First-principles data

Q: What does HSE06+D3 give for Pb$_2$MgI$_6$ (P-31m)?
A: The cell volume per atom is 41.7 Å^3/atom.

Q: What does r2SCAN meta-GGA give for PtPd$_2$Zn (Pmmm)?
A: The cell volume per atom is 14.6 Å^3/atom.

Q: What does GGA-PBEsol give for IrIn2 (P-62m)?
A: The cell volume per atom is 19.0 Å^3/atom.

Task: estimate the SevenNet-l3i5 (machine-learned potential) result for Ca$_4$MgSe$_5$ (R-3m).
Answer: cell volume per atom 25.4 Å^3/atom

Task: estimate the PET-OMAD-S (machine-learned potential) result for NbVMo$_2$ (Fm-3m).
Answer: cell volume per atom 15.2 Å^3/atom

Task: estimate the vdW-DF-cx result for MnFe$_2$Ga (Fm-3m) (remark: not the ground state).
Answer: cell volume per atom 11.1 Å^3/atom

Task: estimate the r2SCAN meta-GGA result for Y$_3$PSe$_2$ (P-3m1).
Answer: cell volume per atom 23.6 Å^3/atom

Q: What does r2SCAN meta-GGA give for BaCuSi$_2$P$_3$ (P2$_1$/m)?
A: The cell volume per atom is 21.8 Å^3/atom.